Computed values

Calculations on a vacancy–H defect pair (v_O–H_i) in α-quartz silica (spin-polarized, total moment 0 μB at charge state +3 and 1 μB at charge state +2) with HISS + one-dimensional multiphonon theory with HSE06 coupling (remark: one charge is never the lowest (negative U); the pair isn't bound at some charges; an unsure charge correction; the carrier changes its orbital on the way; from an extrapolated curve; other routes probably dominate; such values missed their lab check badly, and real capture can be far faster) yield a direct multiphonon capture cross-section at 300 K (electron capture at charge +3) of 2.4e-17 cm².

Calculations on Cu on Al's site in rhombohedral LaAlO3 [R-3c] (net spin 2 μB at charge 0 and 1 μB at charge -1) with DD-r²SCAN + one-dimensional multiphonon theory with HSE06 coupling (remark: other routes probably dominate; such values missed their lab check badly, and real capture can be far faster) yield a direct multiphonon capture cross-section at 300 K (hole capture at charge -1) of 1.5e-19 cm².

Calculations on a Sn–H defect pair (Sn_Hf–H_i) in monoclinic hafnium oxide (spin magnetic moments of 1 and 0 μB in charge states 0 and -1, respectively, metastable in charge state 0) with DD-r²SCAN + one-dimensional multiphonon theory with HSE06 coupling (remark: one charge is never the lowest (negative U); it has rearranged away from the named sites; one vibration describes it poorly; the host also self-traps holes; other routes probably dominate; depends on where the coupling is taken; such values missed their lab check badly, and real capture can be far faster) yield a direct multiphonon capture cross-section at 300 K (hole capture at charge -1) of 3.3e-18 cm².

With DD-r²SCAN + one-dimensional multiphonon theory with HSE06 coupling, we obtain for a F–H defect pair (F_i–H_i) in wurtzite gallium nitride [P6_3mc, No. 186] (spin magnetic moments of 1 and 0 μB in charge states +1 and 0, respectively, metastable in charge state 0) (remark: the same atoms are lower as another defect; from an extrapolated curve; such values missed their lab check badly, and real capture can be far faster) a direct multiphonon capture cross-section at 300 K (hole capture at charge 0) of 2.5e-20 cm².